First-principles data

cubic diamond (C), substitutional germanium impurity neighboring an interstitial hydrogen atom, net magnetization 1 μB (q = 0), 0 μB (q = -1), metastable geometry for q = 0 by HSE06 hybrid DFT (remark: the pair isn't bound at some charges; such barriers missed their lab check, and real ones can be far lower) -> classical electron capture barrier at charge 0 from the configuration coordinate diagram 1.79 eV
a-In–Ga–Zn–O with cation ratio In:Ga:Zn = 5:1:6, O atom (neighbours Zn at 1.94 Å (which has 4 O), Zn at 2.08 Å (5 O), In at 2.12 Å (6 O)), pristine, quenched model 7 by r2SCAN ΔSCF (remark: not checked against measurements; a learned potential made the glass) -> ΔBE(O 1s) relative to the O mean in the defect-free film -0.52 eV